First-principles data

crystal  space group  case  theory  remark  result
Sn3SSeTe  P3m1, No. 156  on the lattice of Pb3SSeTe  PBEsol  -  calculated energy band gap 0.23 eV
GaAl3O6  R3, No. 146  at 4 GPa  PBEsol  -  a 4.808 Å; unit cell dimension c 13.04 Å; ρ_calc 4.707 g cm⁻³; mean nearest-neighbor separation 1.863 Å; distance from oxygen to the closest atom in its first coordination shell 1.857 Å; first-shell O bond distance (max.) 2.084 Å
TaCoNi2Al2  Amm2  -  PBEsol  -  formation energy per atom -0.43 eV atom⁻¹
SnGeSi14  P-42m, No. 111  -  PET-OMAD-S (machine-learned potential)  without LO-TO splitting  highest phonon wavenumber at q = 0 (without LO–TO splitting) 488 cm^-1
Ga4Se3S  -  2D form, +1% biaxial strain in its plane  PET-OMat-S (machine-learned potential)  -  energy relative to the unstrained structure 1.686 meV atom⁻¹; average in-plane stress σ2D (+ tensile, − compressive) 0.853 N/m
MnFe3  P4/mmm  +3% biaxial strain in the (100) plane  LDA (VWN)  -  net magnetic moment μ 1.79 μ_B/atom
FeB-type hafnium monosilicide  -  -  LDA  -  D(E) averaged from about 0.2 eV below to about 0.2 eV above EF 0.225 states/eV per atom
Al3GaInAs5  R3m, No. 160  +0.75% biaxial strain in the (0001) plane  GFN1-xTB (tight binding)  -  energy relative to the unstrained structure 0.881 meV atom⁻¹; ⟨σ∥⟩ (tension positive) 0.821 GPa